{"formula": "HfZrO4", "sg": "Pc", "case": "Ag migration by the interstitial mechanism, an ordered alloy, path: the lowest for long-range travel along one line, charge +2", "xc": "PBEsol", "remark": "a rival form or path lies close; the supercell may bias an open shell's anisotropy; not checked against measurements", "slope of the migration barrier with tensile biaxial strain in the (001) plane [meV/%]": -89, "slope of the migration barrier with tensile strain under uniaxial stress along [100] [meV/%]": -73}
{"formula": "anatase TiO₂", "sg": "I4₁/amd, No. 141", "case": "Coᵢ migration, path: the lowest for long-range travel, charge +3", "xc": "PBEsol", "remark": "a rival form or path lies close; the supercell may bias an open shell's anisotropy; not checked against measurements", "slope of the migration barrier with tensile biaxial strain in the (001) plane [meV/%]": -11, "slope of the migration barrier with tensile strain under uniaxial stress along [100] (minimum over orientations) [meV/%]": -29, "slope of the migration barrier with tensile strain under uniaxial stress along [100] (maximum over orientations) [meV/%]": 19}
{"formula": "4H-SiC", "sg": "P63mc", "case": "Sn migration by the vacancy mechanism, path: the lowest for long-range travel within one plane, on Si's site, paired with a vacancy of Si, charge 0", "xc": "r2SCAN", "remark": "a rival form or path lies close; the supercell may bias an open shell's anisotropy; not checked against measurements", "slope of the migration barrier with tensile biaxial strain in the (001) plane [meV/%]": -356, "slope of the migration barrier with tensile strain under uniaxial stress along [100] (minimum over orientations) [meV/%]": -208, "slope of the migration barrier with tensile strain under uniaxial stress along [100] (maximum over orientations) [meV/%]": -34}
{"formula": "rhombohedral AlLaO₃", "case": "Cuᵢ migration, path: the lowest for long-range travel, charge +2", "xc": "r2SCAN", "remark": "rough, as the host's stress is far from linear; the supercell may bias an open shell's anisotropy; depends on the cell's size; not checked against measurements", "slope of the migration barrier with tensile biaxial strain in the (001) plane [meV/%]": -252, "slope of the migration barrier with tensile strain under uniaxial stress along [100] (minimum over orientations) [meV/%]": -353, "slope of the migration barrier with tensile strain under uniaxial stress along [100] (maximum over orientations) [meV/%]": 92}
{"formula": "monoclinic ZrO₂", "case": "Cuᵢ migration, path: the lowest for long-range travel, charge +2", "xc": "PBEsol", "remark": "a rival form or path lies close; the supercell may bias an open shell's anisotropy; not checked against measurements", "slope of the migration barrier with tensile biaxial strain in the (001) plane [meV/%]": -104, "slope of the migration barrier with tensile strain under uniaxial stress along [100] [meV/%]": 44}
{"formula": "wurtzite GaN", "sg": "P63mc", "case": "Mn migration by the interstitial mechanism, path: the lowest for long-range travel within one plane, charge +2", "xc": "HSE06", "remark": "a rival form or path lies close; the supercell may bias an open shell's anisotropy; not checked against measurements", "slope of the migration barrier with tensile biaxial strain in the (001) plane [meV/%]": 77, "slope of the migration barrier with tensile strain under uniaxial stress along [100] (minimum over orientations) [meV/%]": 24, "slope of the migration barrier with tensile strain under uniaxial stress along [100] (maximum over orientations) [meV/%]": 30}
{"formula": "HfSiO₄", "sg": "I4₁/amd, No. 141", "case": "Tiᵢ migration, path: the lowest for long-range travel along one line, charge +2", "xc": "r2SCAN", "remark": "the supercell may bias an open shell's anisotropy; not checked against measurements", "slope of the migration barrier with tensile biaxial strain in the (001) plane [meV/%]": -75, "slope of the migration barrier with tensile strain under uniaxial stress along [100] (minimum over orientations) [meV/%]": -41, "slope of the migration barrier with tensile strain under uniaxial stress along [100] (maximum over orientations) [meV/%]": -30}
{"formula": "baddeleyite-type HfO₂", "case": "Mnᵢ migration, path: the lowest for long-range travel within one plane, charge +3", "xc": "PBEsol", "remark": "a rival form or path lies close; the supercell may bias an open shell's anisotropy; not checked against measurements", "slope of the migration barrier with tensile biaxial strain in the (001) plane [meV/%]": -24, "slope of the migration barrier with tensile strain under uniaxial stress along [100] [meV/%]": -74}
{"formula": "rock salt MgO", "case": "O-vacancy-assisted migration of O-site C, path: the lowest for long-range travel, charge 0", "xc": "PBEsol", "remark": "a change of spin could lower the barrier; the supercell may bias an open shell's anisotropy; not checked against measurements", "slope of the migration barrier with tensile biaxial strain in the (001) plane (minimum over orientations) [meV/%]": -183, "slope of the migration barrier with tensile biaxial strain in the (001) plane (maximum over orientations) [meV/%]": -96, "slope of the migration barrier with tensile strain under uniaxial stress along [110] (minimum over orientations) [meV/%]": -145, "slope of the migration barrier with tensile strain under uniaxial stress along [110] (maximum over orientations) [meV/%]": -17}
{"formula": "β-Ga₂O₃", "sg": "C2/m, No. 12", "case": "Feᵢ migration, path: the lowest for long-range travel along one line, charge +2", "xc": "PBEsol", "remark": "a rival form or path lies close; the supercell may bias an open shell's anisotropy; not checked against measurements", "slope of the migration barrier with tensile biaxial strain in the (001) plane [meV/%]": 7, "slope of the migration barrier with tensile strain under uniaxial stress along [100] [meV/%]": -48}
{"formula": "bixbyite In2O3", "sg": "Ia-3", "case": "Mn migration by the interstitial mechanism, path: the lowest for long-range travel, charge +2", "xc": "PBEsol", "remark": "the supercell may bias an open shell's anisotropy; not checked against measurements", "slope of the migration barrier with tensile biaxial strain in the (001) plane (minimum over orientations) [meV/%]": -102, "slope of the migration barrier with tensile biaxial strain in the (001) plane (maximum over orientations) [meV/%]": -16, "slope of the migration barrier with tensile strain under uniaxial stress along [110] (minimum over orientations) [meV/%]": -70, "slope of the migration barrier with tensile strain under uniaxial stress along [110] (maximum over orientations) [meV/%]": 41}
{"formula": "beta-Si₃N₄", "case": "Tiᵢ migration, path: the lowest for long-range travel along one line, charge +2", "xc": "PBEsol", "remark": "the supercell may bias an open shell's anisotropy; not checked against measurements", "slope of the migration barrier with tensile biaxial strain in the (001) plane [meV/%]": -38, "slope of the migration barrier with tensile strain under uniaxial stress along [100] (minimum over orientations) [meV/%]": -82, "slope of the migration barrier with tensile strain under uniaxial stress along [100] (maximum over orientations) [meV/%]": 46}